GdCm(PO$_{4}$)$_{2}$ (I$\bar{4}$m2, tetragonal) by r²SCAN => energy above the convex hull 7 meV/atom, atomisation energy per atom 6.30 eV atom⁻¹, mass density 6.49 g/cm^3, total moment μ$_{tot}$ 0.00 μB per formula unit